DFT results

compound; symmetry; theory; magnetic moment [μB per atom]
TiTaMn2; Fm-3m; r2SCAN; 0.1